{"compound": "bare Cu₂O(111) surface", "system": "ordered monolayer of the thiol C12H26S (R-SH → RS* + H*, R = dodecyl, H* on a surface anion), coverage 4.84 molecules nm⁻², 3 per surface cell", "method": "rev-vdW-DF2", "remark": "this kind of calculation missed its lab check; such tilts were far too large; a non-stoichiometric surface may be more stable; the molecules pull a cation off the surface, and may etch it", "avg. tail tilt vs. surface normal [degrees]": 33}
{"compound": "pristine Cu(111)", "system": "ordered monolayer of the phosphonic acid C6H7O3P (R-PO(OH)2 → RPO3* + H2, R = phenyl), coverage 4.55 molecules nm⁻², 2 per surface cell", "method": "rev-vdW-DF2", "remark": "this kind of calculation missed its lab check; such tilts were far too large", "avg. tail tilt vs. surface normal [degrees]": 0.5}
{"compound": "α-cristobalite SiO₂(101) surface with 4.9 single silanol groups per nm²", "system": "ordered monolayer of the silanetriol C11H24O3Si (O-H* + R-Si(OH)3 → O-Si(OH)2R* + H2O, R = undec-10-enyl), coverage 4.9 molecules nm⁻², 2 per surface cell", "method": "rev-vdW-DF2", "remark": "this kind of calculation missed its lab check; such tilts were far too large; the silanes aren't cross-linked", "avg. tail tilt vs. surface normal [degrees]": 24.5}
{"compound": "bare m-WO₃(001) surface", "system": "ordered monolayer of the carboxylic acid C13H10O2 (R-COOH → RCOO* + H*, R = biphenyl-4-yl, H* on a surface anion), coverage 3.69 molecules nm⁻², 2 per surface cell", "method": "rev-vdW-DF2", "remark": "this kind of calculation missed its lab check; such tilts were far too large; protons moved, so the layer isn't quite the equation's product", "avg. tail tilt vs. surface normal [degrees]": 41.5}
{"compound": "TiO₂ (anatase, (101) surface, no adsorbates)", "system": "ordered monolayer of the phosphonic acid C11H25O4P (R-PO(OH)2 → RPO3H* + H*, R = 11-hydroxyundecyl, H* on a surface anion), coverage 3.45 molecules nm⁻², 2 per surface cell", "method": "rev-vdW-DF2", "remark": "this kind of calculation missed its lab check; such tilts were far too large", "avg. tail tilt vs. surface normal [degrees]": 52.5}
{"compound": "pristine Ag(111)", "system": "ordered monolayer of the thiol C11H24S (R-SH → RS* + ½ H2, R = undecyl), coverage 5.56 molecules nm⁻², 2 per surface cell", "method": "rev-vdW-DF2", "remark": "this kind of calculation missed its lab check; without the metal adatoms that real thiolates bind; such tilts were far too large", "avg. tail tilt vs. surface normal [degrees]": 16}
{"compound": "bare Rh(111)", "system": "ordered monolayer of the thiol C4H10S (R-SH → RS* + ½ H2, R = butyl), 4.6 molecules per nm², 2 per cell", "method": "rev-vdW-DF2", "remark": "this kind of calculation missed its lab check; such tilts were far too large", "avg. tail tilt vs. surface normal [degrees]": 36.5}
{"compound": "bare TiN(100) surface", "system": "ordered monolayer of the carboxylic acid C11H5F17O2 (R-COOH → RCOO* + ½ H2, R = 1H,1H,2H,2H-perfluorodecyl), coverage 3.74 molecules nm⁻², 2 per surface cell", "method": "rev-vdW-DF2", "remark": "this kind of calculation missed its lab check; such tilts were far too large", "avg. tail tilt vs. surface normal [degrees]": 30}
{"compound": "pristine Ta(110)", "system": "ordered monolayer of the phosphonic acid C4H11O3P (R-PO(OH)2 → RPO3H* + ½ H2, R = butyl), coverage 5.21 molecules nm⁻², 2 per surface cell", "method": "rev-vdW-DF2", "remark": "this kind of calculation missed its lab check; such tilts were far too large; a proton has passed between the heads, so the equation gives their average form", "avg. tail tilt vs. surface normal [degrees]": 28.5}
{"compound": "pristine W(110)", "system": "ordered monolayer of the phosphonic acid C12H11O3P (R-PO(OH)2 → RPO3H* + ½ H2, R = biphenyl-4-yl), coverage 4.72 molecules nm⁻², 2 per surface cell", "method": "rev-vdW-DF2", "remark": "this kind of calculation missed its lab check; such tilts were far too large", "avg. tail tilt vs. surface normal [degrees]": 11.5}
{"compound": "bare m-ZrO₂(-111) surface", "system": "ordered monolayer of the thiol C6H6S (R-SH → RS* + H*, R = phenyl, H* on a surface anion), coverage 4.51 molecules nm⁻², 2 per surface cell", "method": "rev-vdW-DF2", "remark": "this kind of calculation missed its lab check; such tilts were far too large; protons moved, so the layer isn't quite the equation's product", "avg. tail tilt vs. surface normal [degrees]": 44}
{"compound": "bare wurtzite ZnO(10-10)", "system": "ordered monolayer of the phosphonic acid C4H11O3P (R-PO(OH)2 → RPO3H* + H*, R = butyl, H* on a surface anion), coverage 2.39 molecules nm⁻², 2 per surface cell", "method": "rev-vdW-DF2", "remark": "this kind of calculation missed its lab check; such tilts were far too large; protons moved, so the layer isn't quite the equation's product", "avg. tail tilt vs. surface normal [degrees]": 69.5}
{"compound": "H-terminated Si(100)-(2×1) (one H per dimer atom)", "system": "ordered monolayer of the alkyne C8H6 (Si-H* + R-C≡CH → Si-CH=CHR*, R = phenyl), coverage 3.38 molecules nm⁻², 2 per surface cell", "method": "rev-vdW-DF2", "remark": "this kind of calculation missed its lab check; such tilts were far too large", "avg. tail tilt vs. surface normal [degrees]": 27}
{"compound": "pristine Mo(110)", "system": "ordered monolayer of the carboxylic acid C19H38O2 (R-COOH → RCOO* + ½ H2, R = octadecyl), coverage 4.09 molecules nm⁻², 2 per surface cell", "method": "rev-vdW-DF2", "remark": "this kind of calculation missed its lab check; such tilts were far too large; a carboxylate has bent over, and binds through its carbon too", "avg. tail tilt vs. surface normal [degrees]": 46.5}
{"compound": "bare m-HfO₂(-111) surface", "system": "ordered monolayer of the alcohol C12H26O (R-OH → RO* + H*, R = dodecyl, H* on a surface anion), coverage 4.58 molecules nm⁻², 2 per surface cell", "method": "rev-vdW-DF2", "remark": "this kind of calculation missed its lab check; such tilts were far too large; protons moved, so the layer isn't quite the equation's product", "avg. tail tilt vs. surface normal [degrees]": 41}
{"compound": "β-Si₃N₄(0001) surface with 6.0 OH/nm² and 6.0 NH/nm²", "system": "ordered monolayer of the silanetriol C12H12O3Si (O-H* + R-Si(OH)3 → O-Si(OH)2R* + H2O, R = biphenyl-4-yl), coverage 4 molecules nm⁻², 2 per surface cell", "method": "rev-vdW-DF2", "remark": "this kind of calculation missed its lab check; such tilts were far too large; the silanes aren't cross-linked", "avg. tail tilt vs. surface normal [degrees]": 23}
{"compound": "adsorbate-free α-Al₂O₃(0001)", "system": "ordered monolayer of the carboxylic acid C12H24O3 (R-COOH → RCOO* + H*, R = 11-hydroxyundecyl, H* on a surface anion), coverage 3.41 molecules nm⁻², 2 per surface cell", "method": "rev-vdW-DF2", "remark": "this kind of calculation missed its lab check; such tilts were far too large", "avg. tail tilt vs. surface normal [degrees]": 53}
{"compound": "pristine Au(111)", "system": "ordered monolayer of the thiol C12H10S (R-SH → RS* + ½ H2, R = biphenyl-4-yl), coverage 3.92 molecules nm⁻², 2 per surface cell", "method": "rev-vdW-DF2", "remark": "this kind of calculation missed its lab check; without the metal adatoms that real thiolates bind; such tilts were far too large; without the herringbone reconstruction", "avg. tail tilt vs. surface normal [degrees]": 38.5}
{"compound": "bare Pt(111)", "system": "ordered monolayer of the thiol C6H6S (R-SH → RS* + ½ H2, R = phenyl), 4.28 molecules per nm², 2 per cell", "method": "rev-vdW-DF2", "remark": "this kind of calculation missed its lab check; such tilts were far too large", "avg. tail tilt vs. surface normal [degrees]": 32.5}